Within MACE-MPA-0+D3(BJ) (machine-learned potential), In₈Se₇S (P3m1, No. 156) is found to have a shear modulus (Hill average) of 15.14 GPa, a Young's modulus (Hill average) of 38.41 GPa, an elastic constant C11 of 67.77 GPa, an elastic constant C12 of 26.19 GPa, an elastic constant C13 of 9.77 GPa and an elastic constant C33 of 38.11 GPa.

Within Stillinger-Weber (force field), ZnHgSSe (R3m, No. 160) (-1% strain applied along the [112̄0] axis) is found to have an energy relative to the unstrained cell of 0.586 meV/atom and a uniaxial stress, positive in tension of -0.810 GPa.

Within r²SCAN, CdZn4Te5 (I-4m2) is found to have a hole mass (harmonic mean over directions) of 0.223 m_e.

Within GGA-PBEsol, RuCo3Si4 (R3) (+1.5% shear strain between [0001] and [1-100]) is found to have a density of states within about 0.2 eV of the Fermi level of 0.603 states/eV per atom, a spin polarisation near the Fermi level of -36.35 %, a largest spin moment on one atom of 0.248 μB, an energy relative to the unstrained cell of 0.866 meV/atom and a shear stress of 1.653 GPa.